Nb₁₂AlSi₅C₆ (P6̄2m, #189); r2SCAN meta-GGA; mixing energy relative to Nb₂AlC and Nb₂SiC in the P63/mmc structure 10.48 meV atom⁻¹